DFT results

r2SCAN+rVV10 on rescaled PBEsol geometries run on TiN in Fm-3m, (7 -1 1) surface plane, unreconstructed stepped surface with (100) terraces, edge termination ranked second in stability by PBEsol at midpoint chemical potentials, minimum coordination number 3 (on Ti), N-deficient by 0.5 atoms per period vs. bulk and terraces (remark: not checked against measurements; a single point with large forces left, so relaxing it would change the energy; run without spin, though a magnetic state lies lower) finished: surface energy (chemical potentials midway between the pure elements' limits) = 2.50 J/m2
LAK + Boltzmann transport with a constant mean free path run on beta1-NiZn in P4/mmm, r2SCAN structure (remark: not checked against measurements) finished: transverse orbital magnetoresistance Δρ/ρ (averaged over three axes, with field times mean free path at 100 T nm) = 0.44 %, transverse orbital magnetoresistance Δρ/ρ (averaged over three axes, with field times mean free path at 1000 T nm) = 15 %, longitudinal orbital magnetoresistance Δρ/ρ (averaged over three axes, with field times mean free path at 100 T nm) = 0.081 %, longitudinal orbital magnetoresistance Δρ/ρ (averaged over three axes, with field times mean free path at 1000 T nm) = 1.8 %
transition-state theory on r2SCAN+rVV10 run on Cu(111) (clean surface), reaction Hf(NMe2)4 → C8H23HfN4* + H* (by C-H scission; Hf(NMe2)4 = tetrakis(dimethylamido)hafnium) at a full inhibitor layer of pivalic acid (bound by tBuCOOH → C5H9O2* + ½ H2; 3.4 per nm²), less one molecule per cell,, 1.48 nm² supercell, gas pressure 10 Pa (remark: not checked against measurements; assumes that the H is carried off; no path to this product was searched; the inhibitors move aside, over an unknown barrier; with estimated vibrations) finished: log10 of the net rate per site in s⁻¹, ignoring competing reactions (150 °C) = -5.3, log10 of the net rate per site in s⁻¹, ignoring competing reactions (250 °C) = -3.4, log10 of the net rate per site in s⁻¹, ignoring competing reactions (350 °C) = -3.7
DFT (r2SCAN) run on amorphous InGaZnO4 (cooled at 3 K/ps), O atom (bonded to 1 In and 2 Ga; 3.29 Å from the defect) at an O vacancy (charge +2; the missing O was bonded to 1 In, 1 Ga and 2 Zn; nearest metals Zn at 1.8 Å, Zn at 1.8 Å, Ga at 2.7 Å, In at 3.0 Å and Zn at 3.0 Å) (remark: such values missed their lab check; a learned potential made the glass; includes a lasting rearrangement of the glass) finished: quadrupole coupling C_Q of ¹⁷O = 3.63 MHz, field-gradient asymmetry η = 0.83
PBEsol ΔSCF on r2SCAN+rVV10 geometries run on silanol-terminated SiO2 (α-cristobalite, (101) face) with 4.9 single ≡Si–OH sites per nm², F atom (bonded to Si of the surface) of reacted GeF4 (split into F3GeHO (with OH from the slab, with no bond to the surface) and F (on Si)), coverage 0.61 × 10¹⁴ cm⁻² (remark: its lab check passed, but had no case like this; other products may be lower) finished: core-level F 1s binding energy (from the vacuum level of the adsorbate-free surface, calibrated to one measured line) = 692.44 eV
transition-state theory on r2SCAN+rVV10 run on Si0.5Ge0.5(100)-(2×1) with one H per dimer atom, etch step (*Si)2(*SiH)GeH + HCl(g) → (*Si)(*SiH)GeHCl + *SiH (HCl breaking the Ge-Si back bond), starting geometry around one Ge atom: Ge-H bond of 1.54 Å, Ge-Si bonds of 2.40, 2.41 and 2.44 Å, in a cell of 1.22 nm² (remark: this method missed its lab check on barriers; a lower path may exist; one random arrangement of the alloy; other bonds change too) finished: log10 of the rate of crossing the barrier in s⁻¹ (from the gas at 1 Torr, per free site, 25 °C) = -25.0, log10 of the rate of crossing the barrier in s⁻¹ (from the gas at 1 Torr, per free site, 250 °C) = -13.0, log10 of the rate of crossing the barrier in s⁻¹ (from the gas at 1 Torr, per free site, 600 °C) = -6.6, log10 of the rate constant of crossing the barrier in s⁻¹ (from the adsorbed state, 25 °C) = -18.7, log10 of the rate constant of crossing the barrier in s⁻¹ (from the adsorbed state, 250 °C) = -5.6
ωB97M-V/SMD//B3LYP-D4 run on aqueous cleavage of the Si-O bond of Si(OH)-O at a corner of the cage Si4O6, whose other corners bear H (a cluster model of SiO2) by HF with H3O⁺, extra explicit H2O: 3, etchant: 1 mol/L, preassociated, mechanism: associative (remark: this method missed its lab check) finished: electronic energy of the reactant complex relative to the separated reactants = -37.2 kJ/mol, electronic energy of the first transition state relative to the separated reactants (Si-F forms and H transfer) = -18.9 kJ/mol, electronic energy of the intermediate relative to the separated reactants (adduct) = -45.1 kJ/mol, electronic energy of the second transition state relative to the separated reactants (Si-O breaks and H transfer) = -25.3 kJ/mol, electronic energy of the product complex relative to the separated reactants = -126.5 kJ/mol
DFT (PBEsol) run on perovskite SrTiO3 supercell of 8 formula units with 1 Ti replaced by Ga and another 1 by Nb, stress-free P1 cell, most stable ordering found, pseudocubic frame with a ≤ b ≤ c (remark: not checked against measurements; omits the quantum motion that keeps real SrTiO3 non-polar; includes local shifts around the defects) finished: mean polar displacement of Ti along a = 0.038 Å, mean polar displacement of Ti along b = 0.036 Å, mean polar displacement of Ti along c = 0.034 Å
RPBE + Boltzmann transport with electron-phonon scattering run on SrCd in Pm-3m (remark: the same calculation in r2SCAN missed its lab check on Hall coefficients for a constant mean free path) finished: ordinary weak-field Hall coefficient at 295 K (negative if electron-like) = 1.21 ×10⁻¹⁰ m³/C, phonon-limited Hall mobility at 295 K = 6.1 cm²/(V s)
r2SCAN+rVV10 run on hydrogenated amorphous silicon carbide (SiC:H) with 42% H (modelled as Si40C44H60), reaction Si-Si + H2 → Si-H + H-Si of one molecule with one Si-Si bond, at one 2.4 Å bond picked for a low transition state, with the attacked Si bonded to 3 C and 1 Si, and the leaving Si to 3 C and 1 Si at angles of 96°, 101° and 118° to the bond (remark: the glass is a bond-switching model; other bonds change too; the highest of 2 saddles) finished: zero-point correction to the transition-state energy (relative to the free gas and the empty glass) = 0.10 eV
HSE06 on r2SCAN geometries run on amorphous Ga-Zn mixed oxide with a molar Ga-to-Zn ratio of 1:5, O atom (bonded to 1 Ga and 3 Zn; 3.78 Å from the defect) at interstitial H (charge +1; as a hydroxyl; nearest metals Zn at 2.3 Å, Zn at 2.4 Å, Zn at 2.5 Å, Zn at 2.7 Å and Zn at 3.0 Å) (remark: such values missed their lab check; a learned potential made the glass) finished: quadrupole coupling C_Q of ¹⁷O = -1.42 MHz
r2SCAN molecular dynamics run on adsorbate-free Pt(111), one impact of a neutral 6.8 eV Xe atom, 45° off normal, 0 K slab, initial line of flight 0.88 and 1.29 Å from two outermost-layer Pt atoms (remark: one trajectory, not a mean) finished: kinetic energy of the atoms that stay (at the run's end, after 380 fs) = 1.64 eV, gain in potential energy (at the run's end, after 380 fs) = 1.17 eV, energy carried off by the damping that stands for the surrounding solid (at the run's end, after 380 fs) = 0.77 eV
LC-ωPBE-D3(BJ)/SMD//B3LYP-D4 run on Si–Cl bond cleavage in Si(OH)3-Cl by F⁻ in aqueous solution, 3 extra explicit H2O, [etchant] = 1 M, associative pathway (remark: this method missed its lab check) finished: Gibbs energy barrier at 25 °C (largest rise from the reactants or any minimum reached first) = 34.6 kJ/mol, log10 of the Eyring rate per bond in s⁻¹ (25 °C, 1 mol/L of etchant) = 6.7
optB88-vdW//rev-vdW-DF2 run on reaction CN* → C* + N* on Hf/N-terminated HfN(100) (remark: not checked against measurements; the program warned about an electronic state) finished: reaction energy (each species adsorbed separately) = 2.43 eV
RPBE run on Ni(100) with adsorbed H2O and no other surface species or termination layer, adsorbed without dissociation, 1.04/nm² (remark: the same calculation in r2SCAN+rVV10 missed its lab check) finished: adsorption energy (negative if bound) = -0.17 eV
LC-ωPBE-D3(BJ)/SMD//B3LYP-D4 run on acid hydrolysis of the Si–O bond in the SiO2 cluster model SiF3-OSi(OH)3 by aqueous H3O⁺, 3 extra explicit H2O, [etchant] = 1 M, associative pathway (remark: this method missed its lab check; the change with temperature is unreliable; probably too high, as the hydronium must stay beside the bond) finished: log10 of the Eyring rate per bond in s⁻¹ (80 °C, 1 mol/L of etchant) = 0.3, log10 of the Eyring rate per bond in s⁻¹ (160 °C, 1 mol/L of etchant) = 0.6